Computed values

Cu (111), bare, reaction [C5H4N]* + HfCp(NMe2)3 → NMe2* + [C5H4N]Hf(C5H5)(NMe2)2* (HfCp(NMe2)3 = (cyclopentadienyl)tris(dimethylamido)hafnium) at a full inhibitor layer of pyridine (bound by pyridine → C5H4N* + ½ H2; 4.7 per nm²), less one molecule per cell,, 1.48 nm² cell, gas at 10 Pa | transition-state theory on optB88-vdW//r2SCAN+rVV10 (remark: not checked against measurements; a surface atom is drawn up, over an unknown barrier; from a constrained structure, not a true saddle; with estimated vibrations) | log10 of the forward rate constant from the adsorbed state (s⁻¹) at 250 °C -15.8
a-Si3N4 with an areal density of 4.3 per nm² for NH2 and 4.3 per nm² for NH, reaction [C2H3O2]* + HfCp2Me2 → Me* + [C2H3O2]Hf(C5H5)2Me (HfCp2Me2 = bis(cyclopentadienyl)dimethylhafnium) at a full inhibitor layer of acetic acid (bound by AcOH + NH2* → C2H3O2* + NH3; 4.3 per nm²), less one molecule per cell,, 1.16 nm² cell, gas at 10 Pa | transition-state theory on optB88-vdW//r2SCAN+rVV10 (remark: not checked against measurements; its edge-sharing tetrahedra may be unusually reactive; one patch of a glass that a learned potential made; the slab has a lower form; with estimated vibrations) | log10 of the forward rate constant from the adsorbed state (s⁻¹) at 250 °C -10.0
amorphous Al2O3 with 7.2 OH/nm², reaction InMe3 → InMe2* + Me* (InMe3 = trimethylindium), 1.11 nm² cell, gas at 10 Pa | transition-state theory on rev-vdW-DF2//r2SCAN+rVV10 (remark: this method missed its lab check on sticking probabilities; includes a surface proton's move; one patch of a glass that a learned potential made; the slab has a lower form; with estimated vibrations) | log10 of the forward rate constant from the adsorbed state (s⁻¹) at 250 °C 9.1
amorphous SiO2 with 4.1 OH/nm², reaction [C5H9O2]* + HfCl4 → Cl* + [C5H9O2]HfCl3 at a full inhibitor layer of pivalic acid (bound by tBuCOOH + OH* → C5H9O2* + H2O; 2.8 per nm²), 1.45 nm² cell, gas at 10 Pa | transition-state theory on rev-vdW-DF2//r2SCAN+rVV10 (remark: not checked against measurements; a higher saddle may lie on the way; one patch of a glass that a learned potential made; the slab has a lower form; with estimated vibrations) | log10 of the forward rate constant from the adsorbed state (s⁻¹) at 250 °C 2.8
amorphous HfO2 with 6.7 OH/nm², reaction O-H* + AlMe2(OiPr) → O-AlMe(OiPr)* + CH4 (AlMe2(OiPr) = isopropoxodimethylaluminium), 1.19 nm² cell, gas at 10 Pa | transition-state theory on rev-vdW-DF2//r2SCAN+rVV10 (remark: this method missed its lab check on sticking probabilities; includes a rearrangement of the surface; one patch of a glass that a learned potential made; with estimated vibrations) | log10 of the forward rate constant from the adsorbed state (s⁻¹) at 250 °C 5.6
Ru (0001), bare, reaction Ta(NMe2)5 → Ta(NMe2)4* + NMe2* (Ta(NMe2)5 = pentakis(dimethylamido)tantalum) at a full inhibitor layer of acetylacetone (enol) (bound by Hacac → C5H7O2* + ½ H2; 2.5 per nm²), 1.57 nm² cell, gas at 10 Pa | transition-state theory on optB88-vdW//r2SCAN+rVV10 (remark: not checked against measurements; from a constrained structure, not a true saddle; the inhibitors move aside, over an unknown barrier; with estimated vibrations) | log10 of the forward rate constant from the adsorbed state (s⁻¹) at 250 °C -16.2